Calculated properties

Formula  Case  Theory  Remark  Bader effective charge of carbon in the ground state [e]
clean Mo(110) surface  C atom (in C4H12N2Ti; bonded to 3 H and N; C-N 1.44 Å) of the adsorbed product of the step Ti(NMe2)3* → Ti(NMe2)2* + NMe2* (earlier: Ti(NMe2)4 dissociates at its bond to NMe2), adsorbate coverage of 0.89 per nm²  r2SCAN on r2SCAN+rVV10 geometries  the product may have lower forms  0.38